Simulation summary

formula  symmetry  theory  result
LaCoIrGe₂ (lanthanum cobalt iridium germanide)  I4̄m2  PBEsol  mean density of states in a window of roughly ±0.4 eV centred on EF 0.634 states/eV per atom
MoAlCu₄ intermetallic  C2  r2SCAN  mean density of states in a window of roughly ±0.4 eV centred on EF 0.569 states/eV per atom; spin polarization near EF -9.36 %; highest spin moment of any atom 0.634 μB